Q: What does HSE06 give for ordered ZnS0.5Te0.5 (I-42d, no. 122)?
A: The calculated VBM–CBM gap is 2.42 eV.
When ZnS0.5Te0.5 (alloy) is measured, the band gap is 2.36 eV.

Q: What does SevenNet-l3i5 (machine-learned potential) give for La2YAg3O6 (C2/m)?
A: The VRH shear modulus G is 24.99 GPa, the Young's modulus (Voigt–Reuss–Hill average) is 69.09 GPa, the Poisson's ratio νH in the Hill approximation is 0.382, the vL (polycrystal) is 4.768 km s⁻¹, the polycrystalline transverse sound velocity is 2.083 km s⁻¹ and the elastic Debye temperature θD is 262.9 K.

Task: estimate the SCAN result for Sn2CdO3 (Pmn21, no. 31).
Answer: electron band mass 0.35 m_0

Q: What does MACE-MPA-0 (machine-learned potential) give for Fe2AgGa3 (P4/mmm, no. 123) (remark: doubtful: it relaxed to a cell whose proportions differ from the given one's by over 8%)?
A: The VRH shear modulus G is 23.84 GPa, the Young's modulus (Voigt–Reuss–Hill average) is 66.44 GPa, the elastic stiffness c11 is 114.9 GPa, the elastic stiffness c12 is 94.18 GPa, the elastic stiffness c13 is 98.76 GPa and the elastic stiffness c33 is 124.2 GPa.

Q: What does r²SCAN give for Ba3N2 (P-3m1)?
A: The average volume per atom is 30.6 Å³ per atom.

Task: estimate the r²SCAN result for CoTiCl6 (R-3, no. 148) (lattice fixed to that of MnTiCl6).
Answer: onset of the high-absorption region (α ≥ 10/μm) 2.080 eV, reflectance R at λ = 589 nm 27.31 %, refractive index at a wavelength of 589 nm 3.094, extinction coefficient k at 589 nm 0.517, refractive index at a wavelength of 193 nm 1.560 and extinction coefficient k at 193 nm 0.559

Q: What does PBEsol give for Ta4V5 (I4/mmm) (on the lattice of Ta4Nb5)?
A: The mean density of states in a window of roughly ±0.2 eV centred on EF is 1.852 states/eV per atom, the VRH shear modulus G is 27.81 GPa, the Young's modulus (Voigt–Reuss–Hill average) is 76.67 GPa, the elastic stiffness c11 is 154.2 GPa, the elastic stiffness c12 is 81.82 GPa and the elastic stiffness c13 is 80.68 GPa.

Task: estimate the HSE12 result for CoRu2Ni2 (I4mm, no. 107).
Answer: mean density of states in a window of roughly ±0.2 eV centred on EF 0.291 states/eV per atom, spin polarization near EF -11.91 % and maximum local spin moment 2.147 μB

Task: estimate the r²SCAN result for SrReF6 (R-3m, no. 166) (lattice fixed to that of BaReF6).
Answer: maximum local spin moment 1.786 μB

Q: What does HSE06 give for Na2ZnSiSe4 (I-4, no. 82) (under 2 GPa)?
A: The dilatation ΔV/V is -6.778 %.

Q: What does LDA give for Cs3AuGe4 (Pmmn, no. 59)?
A: The mh* (harmonic average over directions) is 0.438 m_0.

Q: What does N12-SX give for rutile WO2 (P42/mnm)?
A: The mean density of states in a window of roughly ±0.2 eV centred on EF is 0.148 states/eV per atom.